Calculated properties

Q: What does r²SCAN give for MnRuRhAl [F-43m, no. 216]?
A: The unscreened plasma energy of free electrons is 3.65 eV, the lowest plasmon is 19.57 eV, the sunlight absorbed by an opaque piece is 43 %, the daylight through a 10 nm film is 21 % and the mean interband ε2 from 800 to 2500 nm is 32.